First-principles data

transition-state theory on ωB97M-V//r2SCAN+rVV10 run on amorphous Si3N4 with 4.3 NH2 and 4.3 NH per nm², reaction [C2H3O2]* + Hf(MeCp)2Me2 → Me* + [C2H3O2]Hf(MeCp)2Me (Hf(MeCp)2Me2 = dimethylbis(methylcyclopentadienyl)hafnium) at a full inhibitor layer of acetic acid (bound by AcOH + NH2* → C2H3O2* + NH3; 4.3 per nm²), 1.16 nm² cell, gas at 10 Pa (remark: not checked against measurements; an unconfirmed saddle; its edge-sharing tetrahedra may be unusually reactive; one patch of a glass that a learned potential made; the slab has a lower form; with estimated vibrations) finished: log10 of the net rate per site in s⁻¹ at 150 °C, ignoring competing reactions = -20.2, log10 of the net rate per site in s⁻¹ at 250 °C, ignoring competing reactions = -17.0, log10 of the net rate per site in s⁻¹ at 350 °C, ignoring competing reactions = -14.8
r²SCAN run on amorphous InGaZnO4 of low density (5.24 g/cm³), O atom (bonded to 1 In and 2 Zn; 3.07 Å from the defect) at an O vacancy holding one H (charge +1; as H on metal; the missing O was bonded to 2 Ga and 1 Zn; nearest metals Ga at 1.8 Å, Zn at 2.0 Å, Ga at 2.7 Å, Zn at 3.1 Å and Zn at 3.6 Å) (remark: such values missed their lab check; a learned potential made the glass) finished: ¹⁷O quadrupole coupling C_Q (eQV_zz/h) = 3.90 MHz, EFG asymmetry parameter η = 0.60
r2SCAN+rVV10 run on one Ta atom on free-standing pristine monolayer 1T-TiS2 (remark: not checked against measurements; a trap on the path costs more to leave) finished: Eb for penetration through the sheet, from the landing site = 0.79 eV
harmonic transition-state theory on optB88-vdW//rev-vdW-DF2 run on the reaction SiHI3* → SiI3* + H* on Ni-terminated δ-Ni2Si(100) (axes b < a < c) (remark: the same calculation in rev-vdW-DF2 missed its lab check on barriers; it probably has a faster way to split) finished: log10 of the forward rate constant in s⁻¹ at 200 °C = 12.9, log10 of the forward rate constant in s⁻¹ at 300 °C = 13.0, log10 of the forward rate constant in s⁻¹ at 400 °C = 13.0, base-10 logarithm of the per-site reverse rate constant in s⁻¹ at 300 °C and unit coverages = 7.7, log10 of the reaction probability per gas-surface collision at 300 °C = 0.0